- Zr6N2O (Pnnm): vdW-DF2 (remark: doubtful: it includes the strain energy of another functional's geometry) formation energy -1.39 eV atom⁻¹
- LaBrI2 (P21/m, monoclinic): BLYP+D3(BJ) (remark: doubtful: it includes the strain energy of another functional's geometry) formation energy -2.29 eV atom⁻¹
- Ag6Pt7 (R-3m, rhombohedral): mBEEF (remark: doubtful: it includes the strain energy of another functional's geometry) formation energy -0.01 eV atom⁻¹
- ZnNiPdBa (R3m, rhombohedral): DFT-HSE06 (remark: doubtful: it includes the strain energy of another functional's geometry) formation energy -0.39 eV atom⁻¹
- AgCrTe2 (R-3m): DFT-HSE06 (remark: doubtful: it includes the strain energy of another functional's geometry) formation energy -0.36 eV atom⁻¹
- MoNb6 (C2/m, monoclinic): DFT-HSE06 (remark: doubtful: it includes the strain energy of another functional's geometry) formation energy -0.04 eV atom⁻¹
- AlNbZrC (P-6m2, hexagonal): SevenNet-l3i5 (machine-learned potential) formation energy -0.62 eV atom⁻¹
- Hg2MgS3 (Cmc21, orthorhombic): PET-OMat-S (machine-learned potential) formation energy -0.55 eV atom⁻¹
- Cu9NiPt2 (P-3m1, trigonal): SevenNet-0 (machine-learned potential) formation energy -0.08 eV atom⁻¹
- Li2RbSbBr6 (R-3, rhombohedral): DFT-r2SCAN (remark: doubtful: it includes the strain energy of another functional's geometry) formation energy -1.49 eV atom⁻¹
- Y5P4S (I4/m, tetragonal): DFT (LDA) (remark: doubtful: it includes the strain energy of another functional's geometry) formation energy -1.86 eV atom⁻¹
- Ni3CoHf2Si4 (P-4m2, tetragonal): DFT-HSE06 (remark: doubtful: it includes the strain energy of another functional's geometry) formation energy -0.78 eV atom⁻¹
- ScYSi (I4/mmm, tetragonal): AM05 (remark: doubtful: it includes the strain energy of another functional's geometry) formation energy -0.71 eV atom⁻¹
- TiMn7In (Imm2): BEEF-vdW (remark: doubtful: it includes the strain energy of another functional's geometry) formation energy 0.11 eV atom⁻¹
- ordered TaWS3.5Se0.5 (Cm, monoclinic), isolated sheet, 1 layer: MS1 (remark: doubtful: it includes the strain energy of another functional's geometry) formation energy -0.85 eV atom⁻¹
- PbSbO2I (P21/m, monoclinic): DFT-PBEsol formation energy -1.19 eV atom⁻¹
- ordered LaP0.25As0.75 (Cmmm, orthorhombic): SevenNet-l3i5 (machine-learned potential) formation energy -1.61 eV atom⁻¹
- Pt14CrNb (P-1, triclinic): DFT-r2SCAN (remark: doubtful) formation energy -0.29 eV atom⁻¹
- CaAsP2 (P-1, triclinic): PET-OMAD-S (machine-learned potential) formation energy -0.60 eV atom⁻¹
- AuLa4Br5 (C2/m, monoclinic): DFT-PBEsol formation energy -1.62 eV atom⁻¹
- TaSnS4 (P21/m): HSE06+D3(BJ) (remark: doubtful: it includes the strain energy of another functional's geometry) formation energy -0.90 eV atom⁻¹
- LaPdGaAl2 (Imm2): PET-MAD-S 1.6 (machine-learned potential) formation energy -0.76 eV atom⁻¹
- Al2Pt4LaMg (R-3m, rhombohedral): r2SCAN+rVV10 formation energy -1.06 eV atom⁻¹
- Cd2Ir2AlSn3 (Cm): vdW-DF-C09 (remark: doubtful: it includes the strain energy of another functional's geometry) formation energy -0.20 eV atom⁻¹
- La3Sb2S (P-3m1): DFT-PBEsol formation energy -1.55 eV atom⁻¹
- ZnSe (P42/mnm): revTPSS (remark: doubtful: it includes the strain energy of another functional's geometry) formation energy -0.59 eV atom⁻¹ [expt.: ZnSe (F-43m): formation enthalpy -39.9 kcal/mol]
- ordered Hg0.4Zn0.6Se0.4S0.2Te0.4 (Cm, monoclinic): PET-OMat-S (machine-learned potential) formation energy -0.42 eV atom⁻¹
- ZnO (Pbca, orthorhombic): MACE-MPA-0 (machine-learned potential) formation energy -1.54 eV atom⁻¹ [expt.: ZnO (phase not stated): formation enthalpy -84 kcal/mol, or -1.82 eV/atom (fused)]
- Y4SiPTeSe (P2/m, monoclinic): TM formation energy -1.54 eV atom⁻¹
- Ni6In2N (Fm-3m): RPA@r2SCAN formation energy -0.10 eV atom⁻¹
- chalcopyrite CuBS2: DFT-PBEsol formation energy -0.42 eV atom⁻¹
- ordered Cs2La2Bi2Se0.5S0.5 (Cmmm, orthorhombic): DFT-r2SCAN formation energy -1.25 eV atom⁻¹